Simulation summary

Calculations on the aqueous oxidation of the Si-B bond of Si(OH)3-BH3⁻ (a cluster model of boron-doped silicon) by HO2⁻ (extra explicit H2O: 3, etchant: 1 mol/L, mechanism: one-step oxidation) with ωB97M-V/SMD//B3LYP-D4 (remark: this method missed its lab check; continuum solvation is poor at so high a charge) yield a ΔG_RC relative to isolated reactants (T = 25 °C) of 16.3 kJ/mol, a ΔG‡ relative to separated reactants for Si-O bond formation, B-O bond formation, Si-B bond breaking, O-O bond breaking and H transfer, 25 °C of 84.6 kJ/mol and a Gibbs free energy of the product complex relative to the separated reactants at 25 °C of -484.3 kJ/mol.
With ωB97M-V/SMD//B3LYP-D4, we obtain for the H3O⁺-assisted cleavage of the Si–N bond of Si(NH2)F2-NHSiH3 (a Si3N4 model cluster) by H3PO4 in water (3 additional explicit water molecules, 1 M preassociated etchant, associative pathway) (remark: this method missed its lab check) a ΔG_RC relative to isolated reactants (T = 25 °C) of 20.3 kJ/mol, a ΔG(INT1, adduct) at 25 °C relative to separated reactants of -32.9 kJ/mol, a G(TS2) − G(separated reactants) for H transfer at 25 °C of -2.6 kJ/mol, a ΔG of the second intermediate vs. separated reactants (adduct, 25 °C) of -39.8 kJ/mol, a Gibbs energy ΔG of transition state 3 (silicon–oxygen bond formation) at 25 °C with respect to the reactants at infinite separation of -22.5 kJ/mol and an Int3 adduct free energy vs. free reactants (25 °C) of -76.1 kJ/mol.
Calculations on Si–Si bond oxidation by H2O2 in water (SiF3-Si(GeH3)3 cluster model of SiGe) (multistep oxidation in 1 M etchant with 3 extra explicit solvent waters) with r2SCAN-D4/SMD//B3LYP-D4 (remark: this method missed its lab check) yield a ΔG_RC relative to isolated reactants (T = 25 °C) of 33.2 kJ/mol, a ΔG at 25 °C from the separated reactants to the first transition state (Si–O bond formation with hydrogen transfer) of 25.6 kJ/mol, a Gibbs free energy change for forming the intermediate adduct from the separated reactants at 25 °C of 20.8 kJ/mol, a Gibbs energy of the second transition state relative to the separated reactants (2 Si-O bonds form, Si-Si breaks, O-O breaks and H transfer, 25 °C) of 13.2 kJ/mol and a Gibbs free energy of the product complex relative to the separated reactants at 25 °C of -493.9 kJ/mol.
Calculations on the aqueous cleavage of the B-F bond of [BF3-F]⁻ by water (helped by HF) (3 further explicit waters, etchant at 1 mol/L, direct path with no adduct) with DLPNO-CCSD(T)/CBS//B3LYP-D4 plus ωB97M-V/SMD solvation (remark: this method missed its lab check) yield a ΔG_RC relative to isolated reactants (T = 25 °C) of 28.6 kJ/mol, a Gibbs energy at 25 °C of the activated complex (formation of B–O, rupture of B–F, 3 hydrogen transfers) taking the separated reactants as zero of 144.6 kJ/mol and a Gibbs free energy of the product complex relative to the separated reactants at 25 °C of 56.2 kJ/mol.
Calculations on the aqueous oxidation of the Si-B bond of SiH2(OH)-BH3⁻ (a cluster model of boron-doped silicon) by H2O2 with HF (3 extra explicit H2O, preassociated etchant at 1 mol/L, concerted oxidation) with PBE0-D3(BJ)/SMD//B3LYP-D4 (remark: this method missed its lab check) yield a ΔG_RC relative to isolated reactants (T = 25 °C) of 8.0 kJ/mol, a ΔG‡ relative to separated reactants for Si-O bond formation, B-O bond formation, Si-B bond breaking, O-O bond breaking and H transfer, 25 °C of 109.0 kJ/mol and a Gibbs free energy of the product complex relative to the separated reactants at 25 °C of -461.7 kJ/mol.
With ωB97M-V/SMD//B3LYP-D4, we obtain for aqueous HF2⁻ attack on the Si-H bond of the silicon native oxide model cluster Si(OSiH3)2(SiH3)-H in the presence of NH4⁺ (3 additional explicit water molecules, 1 M preassociated etchant, associative pathway) (remark: this method missed its lab check) a ΔG_RC relative to isolated reactants (T = 25 °C) of 33.8 kJ/mol, a free energy of the Si–F bond-forming transition state TS1 relative to the isolated reactants at 25 °C of 50.1 kJ/mol, a Gibbs free energy change for forming the intermediate adduct from the separated reactants at 25 °C of 35.4 kJ/mol, a free energy of the second transition state (Si–H bond breaking and hydrogen transfer) with respect to the isolated reactants at 25 °C of 62.3 kJ/mol and a Gibbs free energy of the product complex relative to the separated reactants at 25 °C of -93.7 kJ/mol.
With PBE0-D3(BJ)/SMD//B3LYP-D4, we obtain for the aqueous cleavage of the Si-O bond of SiF3-OSiH3 (a cluster model of SiO2) by water (6 further explicit waters, in pure water, associative path) (remark: this method missed its lab check) a ΔG_RC relative to isolated reactants (T = 25 °C) of 27.4 kJ/mol, a ΔG(INT1, adduct) at 25 °C relative to separated reactants of -0.9 kJ/mol, a G(TS2) − G(separated reactants) for H transfer at 25 °C of -0.3 kJ/mol, a ΔG of the second intermediate vs. separated reactants (adduct, 25 °C) of -4.2 kJ/mol and a Gibbs free energy of the product complex relative to the separated reactants at 25 °C of 3.8 kJ/mol.
Calculations on Si-C bond cleavage of the SiF3-C2H5 cluster by molecular HF in aqueous solution (pristine or plasma-exposed low-k film model) (3 additional explicit H₂O, etchant at 1 mol L⁻¹, associative reaction path) with ωB97M-V/C-PCM//B3LYP-D4 (remark: this method missed its lab check) yield a ΔG_RC relative to isolated reactants (T = 25 °C) of 38.6 kJ/mol, a ΔG at 25 °C from the separated reactants to the first transition state (Si–F bond formation with hydrogen transfer) of 47.1 kJ/mol, a Gibbs free energy change for forming the intermediate adduct from the separated reactants at 25 °C of 40.2 kJ/mol, a Gibbs energy of the second transition state relative to the separated reactants (Si-O forms, Si-C breaks and 2 H transfers, 25 °C) of 144.8 kJ/mol and a Gibbs free energy of the product complex relative to the separated reactants at 25 °C of -61.6 kJ/mol.
Calculations on aqueous Si-O scission with H3PO4 as the etching species (SiF3-OSiH3 cluster for SiO2) (etchant at 1 mol/L, no additional explicit waters, associative path) with r2SCAN-D4/SMD//B3LYP-D4 (remark: this method missed its lab check) yield a ΔG_RC relative to isolated reactants (T = 25 °C) of 21.5 kJ/mol, a free energy of the Si–O bond-forming transition state TS1 relative to the isolated reactants at 25 °C of 27.8 kJ/mol, a ΔG(INT1, adduct) at 25 °C relative to separated reactants of 20.3 kJ/mol, a ΔG of the second intermediate vs. separated reactants (adduct, 25 °C) of 42.2 kJ/mol, a G(TS3, Si-O breaking) − ΣG(isolated reactants) at 25 °C of 53.5 kJ/mol and a Gibbs free energy of the product complex relative to the separated reactants at 25 °C of 37.2 kJ/mol.
With ωB97M-V/SMD//B3LYP-D4, we obtain for the Si–O bond-breaking reaction between H2O and the organosilicate low-k model compound Si(CH3)(OH)2-OH in the aqueous phase (3 additional explicit water molecules, pure water, associative mechanism) (remark: this method missed its lab check) a ΔG_RC relative to isolated reactants (T = 25 °C) of 11.9 kJ/mol, a Gibbs free energy change for forming the intermediate adduct from the separated reactants at 25 °C of 115.6 kJ/mol and a Gibbs free energy of the product complex relative to the separated reactants at 25 °C of 11.5 kJ/mol.
With LC-ωPBE-D3(BJ)/SMD//B3LYP-D4, we obtain for the breaking of the Si-O bond of Si(NH2)(OH)2-OSiH3 by HF together with H3PO4 in water (silicon oxynitride cluster model) (3 additional explicit water molecules, 1 M preassociated etchant, associative pathway) (remark: this method missed its lab check) a ΔG_RC relative to isolated reactants (T = 25 °C) of -7.8 kJ/mol, a free energy of the Si–F bond-forming transition state TS1 relative to the isolated reactants at 25 °C of 14.3 kJ/mol, a Gibbs free energy change for forming the intermediate adduct from the separated reactants at 25 °C of -30.1 kJ/mol, a Gibbs free energy of TS2 (Si–O bond cleavage with 2 H transfers) relative to the separated reactants at 25 °C of 20.3 kJ/mol and a Gibbs free energy of the product complex relative to the separated reactants at 25 °C of 12.6 kJ/mol.
With ωB97M-V/C-PCM//B3LYP-D4, we obtain for the aqueous oxidation of the Si-C bond in Si(OSiH3)(OH)2-CH3, a cluster model of a low-k organosilicate, by H2O2 with F⁻ (stepwise oxidation mechanism, with 3 additional explicit waters, etchant as a preformed complex at 1 M) (remark: this method missed its lab check) a ΔG_RC relative to isolated reactants (T = 25 °C) of 7.9 kJ/mol, a ΔG at 25 °C from the separated reactants to the first transition state (Si–O bond formation with hydrogen transfer) of 78.3 kJ/mol, a Gibbs free energy change for forming the intermediate adduct from the separated reactants at 25 °C of 58.7 kJ/mol, a Gibbs energy of the second transition state relative to the separated reactants (C-O forms, Si-C breaks, O-O breaks and 2 H transfers, 25 °C) of 160.6 kJ/mol and a Gibbs free energy of the product complex relative to the separated reactants at 25 °C of -333.7 kJ/mol.
With PBE0-D3(BJ)/SMD//B3LYP-D4, we obtain for the breaking of the Si-Ge bond in a cluster model of SiGe, Si(GeH3)(OH)2-GeH3, on reaction with OH⁻ in the aqueous phase (etchant at 1 mol/L, no additional explicit waters, associative path) (remark: this method missed its lab check; with so few waters the separated reactants lie too high, so the etchant seems too reactive) a ΔG_RC relative to isolated reactants (T = 25 °C) of -60.1 kJ/mol, a ΔG at 25 °C from the separated reactants to the first transition state (Si–O bond formation with hydrogen transfer) of 0.4 kJ/mol, a ΔG(INT1, adduct) at 25 °C relative to separated reactants of -53.9 kJ/mol, a Gibbs energy of the 2nd intermediate with respect to the infinitely separated reactants at 25 °C (bond ruptured, new group attached to the centre) of -89.7 kJ/mol, a ΔG(TS3, H transfer) vs. separated reactants at 25 °C of -76.4 kJ/mol and a Gibbs free energy of the product complex relative to the separated reactants at 25 °C of -123.9 kJ/mol.
With LC-ωPBE-D3(BJ)/SMD//B3LYP-D4, we obtain for the cleavage of the Ge-H bond of GeH2(SiH3)-H (a cluster model of SiGe) by HF2⁻ with NH4⁺ in aqueous solution (explicit solvation by 3 extra waters, 1 molar etchant in preassociated form, direct channel, not via an adduct) (remark: this method missed its lab check) a ΔG_RC relative to isolated reactants (T = 25 °C) of 26.4 kJ/mol, a free energy barrier measured from the isolated reactants at 25 °C for forming Ge–F and breaking Ge–H with H transfer of 135.4 kJ/mol and a Gibbs free energy of the product complex relative to the separated reactants at 25 °C of 24.9 kJ/mol.
With DLPNO-CCSD(T)/CBS//B3LYP-D4 plus ωB97M-V/SMD solvation, we obtain for the aqueous cleavage of the Si-Si bond of Si(OH)3-SiH2PH2 (a cluster model of phosphorus-doped silicon) by HF2⁻ (3 additional explicit H₂O, etchant at 1 mol L⁻¹, associative reaction path) (remark: this method missed its lab check) a ΔG_RC relative to isolated reactants (T = 25 °C) of 11.0 kJ/mol, a ΔG at 25 °C from the separated reactants to the first transition state (Si–F bond formation with hydrogen transfer) of 56.7 kJ/mol, a ΔG(INT1, adduct) at 25 °C relative to separated reactants of 38.7 kJ/mol, a relative Gibbs energy of TS2 (Si-Si cleavage, 25 °C, separated reactants = 0) of 59.9 kJ/mol, a Gibbs energy of the 2nd intermediate with respect to the infinitely separated reactants at 25 °C (bond ruptured, new group attached to the centre) of 37.3 kJ/mol and a Gibbs free energy of the product complex relative to the separated reactants at 25 °C of -107.0 kJ/mol.
Calculations on the aqueous oxidation of the Si-B bond of SiH2(OH)-BH3⁻ (a cluster model of boron-doped silicon) by H2SO5 (3 further explicit waters, etchant at 1 mol/L, its parts already together, multistep oxidation) with ωB97M-V/SMD//B3LYP-D4 (remark: this method missed its lab check) yield a ΔG_RC relative to isolated reactants (T = 25 °C) of 8.1 kJ/mol, a free energy of TS1 (H transfer) relative to isolated reactants at 25 °C of 68.5 kJ/mol, a ΔG(IM1) vs. separated reactants (bond intact, 25 °C) of -16.5 kJ/mol, a G_rel of the second TS (H transfer and Si–O bond formation, 25 °C, zero at the isolated reactants) of -1.1 kJ/mol, a ΔG of the second intermediate vs. separated reactants (adduct, 25 °C) of -5.2 kJ/mol and an Int3 adduct free energy vs. free reactants (25 °C) of -4.0 kJ/mol.
With LC-ωPBE-D3(BJ)/SMD//B3LYP-D4, we obtain for oxidation of the Ge-H bond of GeH2(SiH3)-H (SiGe cluster model) by H2O2(aq) with F⁻(aq) (3 extra explicit H2O, preassociated etchant at 1 mol/L, concerted oxidation) (remark: this method missed its lab check) a ΔG_RC relative to isolated reactants (T = 25 °C) of 23.7 kJ/mol, a transition-state Gibbs free energy relative to separated reactants, Ge-O and H-O formation, Ge-H and O-O cleavage and H transfer at 25 °C of 189.6 kJ/mol and a Gibbs free energy of the product complex relative to the separated reactants at 25 °C of -347.0 kJ/mol.
Calculations on the aqueous oxidation of the Ge-H bond of Ge(SiH3)3-H (a SiGe cluster model) by H2O2 with HF (3 extra explicit H2O, preassociated etchant at 1 mol/L, concerted oxidation) with r2SCAN-D4/SMD//B3LYP-D4 (remark: this method missed its lab check) yield a ΔG_RC relative to isolated reactants (T = 25 °C) of 28.5 kJ/mol, a transition-state Gibbs free energy relative to separated reactants, Ge-O and H-O formation, Ge-H and O-O cleavage and H transfer at 25 °C of 78.7 kJ/mol and a Gibbs free energy of the product complex relative to the separated reactants at 25 °C of -333.6 kJ/mol.
With PBE0-D3(BJ)/SMD//B3LYP-D4, we obtain for the breaking of the Sc-O bond in a cluster model of Sc2O3, ScCl2(H2O)-OSc(OH)2(H2O), on reaction with HF2⁻ in the aqueous phase (pathway with the entering group first bound to the metal, at 1 M etchant with 3 more explicit waters) (remark: this method missed its lab check; includes the metal's uptake of water; the metal may hold too few waters; forms with a further bridge, which can be much lower, were left out) a ΔG_RC relative to isolated reactants (T = 25 °C) of -88.1 kJ/mol, a free energy of the Sc–F bond-forming transition state TS1 relative to the isolated reactants at 25 °C of -58.5 kJ/mol, a ΔG(INT1) at 25 °C relative to separated reactants (scissile bond intact, incoming non-water ligand coordinated to the metal) of -115.3 kJ/mol, a Gibbs free energy change ΔG on going from the separated reactants to the second TS (Sc–F bond formation) at 25 °C of -90.4 kJ/mol, a relative free energy of the bond-intact second intermediate bearing a new non-aqua ligand on the metal (25 °C, sum of isolated reactants set to zero) of -137.4 kJ/mol and a Gibbs free energy of TS3 (2 H transfers) relative to the separated reactants at 25 °C of -106.2 kJ/mol.
With LC-ωPBE-D3(BJ)/SMD//B3LYP-D4, we obtain for the aqueous SiF3-CH2CH2SiH3 + F⁻ reaction (Si-C cleavage, SiC or SiCO cluster model) (3 additional explicit H₂O, etchant at 1 mol L⁻¹, associative reaction path) (remark: this method missed its lab check) a ΔG_RC relative to isolated reactants (T = 25 °C) of 32.1 kJ/mol, a Gibbs energy of the first transition state relative to the separated reactants (Si-F forms and Si-O forms, 25 °C) of 94.8 kJ/mol, a Gibbs free energy change for forming the intermediate adduct from the separated reactants at 25 °C of 27.1 kJ/mol, a Gibbs energy of the Si–C cleavage/H-transfer transition state (TS2) at 25 °C measured from the reactants at infinite separation of 126.9 kJ/mol and a Gibbs free energy of the product complex relative to the separated reactants at 25 °C of -98.8 kJ/mol.
With r2SCAN-D4/SMD//B3LYP-D4, we obtain for the Si-Si bond rupture of Si(OH)F-Si under attack by HF2⁻ (with NH4⁺) in aqueous solution, on an edge of a ten-atom cage of silicon with H caps, as on a (100) face (cluster model) (3 additional explicit water molecules, 1 M preassociated etchant, associative pathway) (remark: this method missed its lab check) a ΔG_RC relative to isolated reactants (T = 25 °C) of 12.5 kJ/mol, a relative Gibbs free energy of TS1 (Si-F bond forming and 2 H transfers, 25 °C, separated reactants set to zero) of 31.2 kJ/mol, a ΔG(INT1, adduct) at 25 °C relative to separated reactants of 12.1 kJ/mol, a relative Gibbs energy of TS2 (Si-Si cleavage, 25 °C, separated reactants = 0) of 44.7 kJ/mol, a Gibbs energy of the 2nd intermediate with respect to the infinitely separated reactants at 25 °C (bond ruptured, new group attached to the centre) of 29.5 kJ/mol and a Gibbs free energy of the product complex relative to the separated reactants at 25 °C of -101.2 kJ/mol.
With LC-ωPBE-D3(BJ)/SMD//B3LYP-D4, we obtain for the Si(OH)3-N(SiH3)2 + H3PO4 reaction in water (Si–N bond breaking, silicon nitride cluster model) (3 additional explicit H₂O, etchant at 1 mol L⁻¹, associative reaction path) (remark: this method missed its lab check) a ΔG_RC relative to isolated reactants (T = 25 °C) of 15.3 kJ/mol.
With ωB97M-V/SMD//B3LYP-D4, we obtain for the aqueous cleavage of the Al-O bond of AlF2(H2O)-OAl(OH)2(H2O) (a cluster model of Al2O3) by H3PO4 (3 further explicit waters, etchant at 1 mol/L, a path on which the metal first binds the new group) (remark: this method missed its lab check; includes the metal's uptake of water; the metal may hold too few waters; forms with a further bridge, which can be much lower, were left out) a ΔG_RC relative to isolated reactants (T = 25 °C) of -45.2 kJ/mol, a free energy of the Al–O bond-forming transition state TS1 relative to the isolated reactants at 25 °C of -24.3 kJ/mol, a Gibbs free energy of the intermediate (bond intact, new non-water ligand on the metal) relative to the separated reactants at 25 °C of -57.9 kJ/mol, a Gibbs free energy change ΔG on going from the separated reactants to the second TS (Al–O scission) at 25 °C of -23.2 kJ/mol and a Gibbs free energy of the product complex relative to the separated reactants at 25 °C of -51.6 kJ/mol.
Calculations on aqueous Al-N scission with H3PO4 as the etching species (AlF2(H2O)-NHAl(OH)2(H2O) cluster for AlN) (pathway with the entering group first bound to the metal, at 1 M etchant with 3 more explicit waters) with ωB97M-V/SMD//B3LYP-D4 (remark: this method missed its lab check; includes the metal's uptake of water; the metal may hold too few waters; forms with a further bridge, which can be much lower, were left out) yield a ΔG_RC relative to isolated reactants (T = 25 °C) of -29.6 kJ/mol, a free energy of the Al–O bond-forming transition state TS1 relative to the isolated reactants at 25 °C of -15.5 kJ/mol, a Gibbs free energy of the intermediate (bond intact, new non-water ligand on the metal) relative to the separated reactants at 25 °C of -52.8 kJ/mol and a Gibbs free energy of the product complex relative to the separated reactants at 25 °C of -109.9 kJ/mol.